Computed values

antipolar Pbca phase of HfO2 with Lu and Nb substituted on 3.12% and 3.12% of the cation sites, respectively, zero pressure, one Hf30LuNbO64 SQS | DFT-LDA (remark: not checked against measurements) | ΔE vs. Pca2_1 -18.8 meV per formula unit
clean NiSi(010) (Pnma setting, b the shortest axis), surface Ni atom (bonded to 4 Si, and to Br of the adsorbate; 0.2 Å above the adsorbate-free surface's top heavy atom) beside intact adsorbed HBr, coverage 0.89 × 10¹⁴ cm⁻² | PBEsol ΔSCF on r2SCAN+rVV10 geometries (remark: its lab check passed, but had no case like this; the thin slab distorts; the surface is metastable, as it has a lower form; at best metastable, as a reacted form is lower) | nickel 2p3/2 core-electron binding energy shift (ΔCEBE) from the same level in the substrate -0.82 eV
D022 titanium trialuminide | r2SCAN meta-GGA | unit-cell edge length a 3.825 Å | unit cell dimension c 8.561 Å [experiment: a = 3.85, c = 8.6 Å (TiAl3 type (DO22))]
C2 adsorbed on Si-terminated TiSi(210) (axes b < c < a) | rev-vdW-DF2 (remark: this method missed its lab check) | formation energy ΔEf with respect to gaseous CH4 and H2 3.48 eV
clean Ru(0001), band of the antisymmetric deformation of CH3 bonded to O (2 modes per cell) at the reacting site before the step OMe* + H* → MeOH (earlier: MeOH dissociates at a bond to H), 1.0 nm² supercell | DFT (PBEsol) (remark: not checked against measurements) | IR intensity per cell with the field normal to the surface 0.2 km/mol
the reaction CH3NHCCH2* → CH2CNHCH2* + H* on Co(0001) | harmonic transition-state theory on RPBE//rev-vdW-DF2 | log10 k_fwd (s⁻¹) at 200 °C 2.6 | log10 k_fwd (s⁻¹) at 300 °C 4.4 | log10 k_fwd (s⁻¹) at 400 °C 5.7 | log10 of the reverse rate coefficient in s⁻¹ per surface site at 300 °C, for unit coverages of the reacting species 6.1
monoclinic indium gallium zinc oxide (space group P2/m), complex of Li substituting for Zn and interstitial H (Li_Zn–H_i), Ga and Zn ordered in rows, charge +1, spin 1/2, about C1 symmetry, nucleus: Ga with 5 O at 1.85 to 2.10 Å, 1.98 Å from the atom with the most spin | HSE06 hybrid DFT (remark: the isotropic part lacks core polarization) | Fermi contact term for ⁶⁹Ga -61.2 MHz | b(⁶⁹Ga) (axial hf term, A∥ = a + 2b) -1.00 MHz
V_O in amorphous In-Ga-Zn-O (In:Ga:Zn = 2:3:1 at. ratio), sample #1 (174 atoms), Fermi level at the CBM, relative to ½O2 | DD-PBE0 (remark: a learned potential made the glass; not checked against measurements) | formation energy of the most stable site plus percolation barrier for migration, charge +2 4.65 eV
Si-precovered Ir(211) (16.4 Si per nm²) with adsorbed SiF3, 1.09 nm² surface supercell | r2SCAN+rVV10//rev-vdW-DF2 (remark: the same calculation in rev-vdW-DF2 missed its lab check on clean surfaces; the surface itself rearranges; the layer rearranges into a lower form than its reference; the layer is metastable) | reaction energy to form it from the gases HF, SiH4 and H2 -5.06 eV | ΔΔE_ads vs. clean surface (positive = weaker binding) 0.70 eV
HfO2 (amorphous, bare surface), HfCl4 adsorbed on a full inhibitor layer of (dimethylamino)trimethylsilane (bound by SiMe3(NMe2) → SiC3H9* + C2H6N*; 0.8 per nm²), surface cell area 1.19 nm², p = 10 Pa | transition-state theory on HSE06-D3(BJ)//r2SCAN+rVV10 (remark: not checked against measurements; one patch of a glass that a learned potential made; with estimated vibrations) | lg θeq for molecular adsorption at 250 °C, with no reactions considered 0.0
wurtzite ZnO(0001) with a bridging hydroxyl coverage of 5.6 OH/nm², reaction O-H* + SiH2Cl2 → O-SiH2Cl* + HCl (first ligand exchange), surface cell area 1.08 nm² | rev-vdW-DF2//r2SCAN+rVV10 (remark: r2SCAN+rVV10 missed its lab check on barriers; other bonds change too; the polar slab has an unscreened field; the products lie above the transition state; the saddle covers only part of the step) | overall kinetic barrier for reaction and desorption (largest cumulative climb between any state and a later one) 1.53 eV
tetragonal zirconium trialuminide (space group I4/mmm), off-center F_Al, 4d Wyckoff site of Al, ZrAl3 structure type, Pearson symbol tI16 | RPBE (remark: not checked against measurements) | defect formation energy relative to the lowest-energy F site at the Al-rich limit where a native defect becomes spontaneous 2.54 eV | defect formation energy relative to the lowest-energy F site at the Zr-rich limit where a native defect becomes spontaneous 0.42 eV | E_f − E_f,min for F sites at mid-range chemical potentials 0.91 eV